Calculated properties

compound	space group	case	method	remark	result
FrK2As(110)	Fm-3m	thickness t = 11.7 Å	r²SCAN+D4	-	valence band maximum below the vacuum level 2.24 eV
SrAu3Sn3	Pmmn	point defect V_{Au}^{0} (6-fold site), relative to the pure elements, supercell of 28 atoms	r²SCAN	-	E_form 0.66 eV
Pt2Ag	I4/mmm	point defect Pd_{Pt}, 1/18 substitution	r²SCAN	-	unit cell dimension a 2.759 angstrom; unit-cell parameter c 12.49 angstrom; average nearest-neighbor distance at the 12-coordinate dopant site 2.807 angstrom; lattice volume change on a per-atom basis -0.082 %
SrPdF6(11-20)	R-3m	thickness t = 10.9 Å	HSE06	-	calculated band gap E_g 4.01 eV
Si2C(100)	I-4m2	thickness t = 4.9 Å	r²SCAN+rVV10	-	calculated band gap E_g 0.00 eV
Ni2SnSb	Pbcm	-	r²SCAN	-	calculated band gap E_g 0.00 eV
TeO2	Ima2	(100) surface, 10.4 Å film	r²SCAN	doubtful: the cells may differ in a second way, such as a distortion that only some of them made, so their differences needn't come from the stated change	valence band maximum below the vacuum level 7.07 eV
Fe4Al3Si	P4/mmm	-	PBEsol	-	lowest optical phonon frequency at Γ (imaginary shown as negative) 138.8 cm-1
Sr2InSbO6	P21/c	point defect Cl_{O} (site 3 of 3), 1/24 substitution	AM05	doubtful: it includes the strain energy of another functional's geometry	energy of substitution 2.54 eV
YPt2In	P21/m	-	r²SCAN	-	average volume per atom 20.2 Å³ per atom
MgCu3Ga2	P63/mmc	point defect Cd_{Mg}, 1/6 substitution	r²SCAN	-	unit cell dimension a 4.154 angstrom; unit-cell parameter c 11.42 angstrom; average nearest-neighbor distance at the 14-coordinate dopant site 2.885 angstrom; lattice volume change on a per-atom basis 0.543 %
WMoS2Te2	Pm	-	rev-vdW-DF2	-	lowest optical phonon frequency at Γ (imaginary shown as negative) 98.24 cm-1
Ba3Sb2P	P-62m	point defect Sn_{Sb}, 12.5% Sn doping	r²SCAN	-	cell spin magnetic moment 1 Bohr magnetons; largest single-site spin moment (m_max) 0.225 Bohr magnetons
NbW	Amm2	-	HSE12s	doubtful	near-Fermi-level density of states (DOS, window half-width ≈ 0.2 eV) 0.719 states/eV per atom
B2 PdCu	Pm-3m	-	HSE12s	-	near-Fermi-level density of states (DOS, window half-width ≈ 0.4 eV) 0.278 states/eV per atom
Sc3Ru2Pt	P-3m1	-	r²SCAN	-	near-Fermi-level density of states (DOS, window half-width ≈ 0.4 eV) 0.387 states/eV per atom
Ru5Rh	-	slab model of the (100) surface, ~12 Å slab cut parallel to {10-11} of the hexagonal parent structure, with Ag occupying the outermost Ru sites	PBEsol	-	near-Fermi-level density of states (DOS, window half-width ≈ 0.2 eV) 1.065 states/eV per atom
La2PtPd	-	(11-20) film, about 8 Å thick ({110} on the underlying cubic axes)	PBEsol	-	near-Fermi-level density of states (DOS, window half-width ≈ 0.2 eV) 0.701 states/eV per atom
Hf3TiC2S2	P3m1	point defect N_{C} (next to 3 Hf and 3 Ti), 1/8 substitution	r²SCAN	-	unit cell dimension a 3.343 angstrom; unit-cell parameter c 11.78 angstrom; average nearest-neighbor distance at the 6-coordinate dopant site 2.238 angstrom; lattice volume change on a per-atom basis -0.404 %
Mg2HgZnTe4	P3m1	neutral Zn vacancy, 32-atom cell	WC	doubtful: the moment doesn't fit the electron count, so bands are partly filled on this k-mesh	cell spin magnetic moment 1.626 Bohr magnetons; largest single-site spin moment (m_max) 0.208 Bohr magnetons
Y2Cu4SnGe3	C222	-	HSE06	-	near-Fermi-level density of states (DOS, window half-width ≈ 0.4 eV) 0.264 states/eV per atom
Ir2Rh7(11-20)	P-31m	thickness t = 7.0 Å	LDA	doubtful	near-Fermi-level density of states (DOS, window half-width ≈ 0.2 eV) 1.568 states/eV per atom
FeAl6	Cmcm	point defect Ni_{Fe}, 1/4 substitution	N12-SX	-	near-Fermi-level density of states (DOS, window half-width ≈ 0.4 eV) 0.284 states/eV per atom
Pd5Cu5B2	F-43m	point defect Ga_{B}, 1/4 substitution	HSE06	-	near-Fermi-level density of states (DOS, window half-width ≈ 0.4 eV) 0.223 states/eV per atom